formula	symmetry	case	theory	remark	electron work function [eV]
tetragonal Fe2Al(001)	#141	16.7 Å film	PBEsol+SOC	-	4.45
Sc2InS	R-3m	(11-20) surface, 5.3 Å film	r2SCAN	-	3.28
Pt3AgCu8	-	(001)-oriented film, about 13 Å thick ({111} on the underlying cubic axes)	PBEsol	-	4.98
tetragonal TaNb2O6(001)	#136	8.7 Å film	r2SCAN	-	3.20
BaLaAu4	-	(11-20) film, about 7 Å thick (on the ordered crystal's own axes), with Cu for the outermost Au	HSE06	-	3.01
tetragonal TaCu(001)	#129	15.1 Å film	HSE03	-	5.19
Cu2ZrS3	-	neutral copper-on-sulfur antisite (next to 3 Cu and 1 Zr) in a sheet, 36-atom cell	LDA	doubtful	4.67
tetragonal Sc4ZrZn(110)	#123	4.5 Å film	HISS	-	3.03
orthorhombic Fe6CoPd5(001)	#71	16.8 Å film	r2SCAN	-	4.49
trigonal Hf3NbC2Si2(11-20)	#156	6.4 Å film	HSE06	-	3.30
Mg4RhAu2Ag	R-3m	(11-20) surface, 4.5 Å film	optPBE-vdW	-	3.86
monoclinic Lu5Ir2(110)	#15	11.6 Å film	vdW-DF2	-	3.50
tetragonal V4MoIr5(101)	#123	8.1 Å film	r2SCAN	-	4.41
tetragonal HfTiCu3(100)	#129	4.8 Å film	r2SCAN	-	3.98
tetragonal HfTi2V2N5(001)	#139	10.6 Å film	r2SCAN	-	3.05
NbWB	Cmcm	(001) surface, 4.7 Å film	HSE06	-	3.83
tetragonal PbTe3(100)	#129	13.4 Å film	r2SCAN	doubtful	4.51
rhombohedral SrMg2Ag2Sn2(10-10)	#166	4.1 Å film	r2SCAN+D3(BJ)	-	3.50
monoclinic Ba2Mg6In(100)	#12	15.9 Å film	r2SCAN	-	2.63
tetragonal Cu2STe(110)	#122	5.8 Å film	PBEsol	-	5.37
HfZr2C3	I4/mmm	(001) surface, 13.9 Å film	MS-PBEl	-	3.75
TaPt2	-	(001)-oriented film, about 8 Å thick ({11-20} on the underlying hexagonal axes), with Nb for the outermost Ta	PBEsol+D3(BJ)-ATM	-	4.17
orthorhombic YNiAl3(001)	#62	21.1 Å film	r2SCAN	-	2.92
TaRu3	-	(0001)-oriented film, about 9 Å thick	LDA	-	4.90
orthorhombic CoPt2Cu4(100)	#71	6.7 Å film	WC	-	4.59
trigonal Fe7Co2(0001)	#164	7.3 Å film	vdW-DF2	-	3.65
triclinic Sc2GeTe4(001)	#2	6.4 Å film	PBEsol	-	5.37
LaPtGa2	-	(001)-oriented film, about 9 Å thick (on the ordered crystal's own axes)	PBEsol	-	3.94
orthorhombic Ni3Cu(100)	#44	3.7 Å film	HSE06	doubtful	4.22
rhombohedral RhPdO2(10-10)	#166	5.2 Å film	r2SCAN	-	5.09
tetragonal ScTi2PtN(100)	#140	8.5 Å film	r2SCAN+SOC	-	3.04
triclinic Sn2HgBi2(100)	#2	4.4 Å film	r2SCAN	-	4.11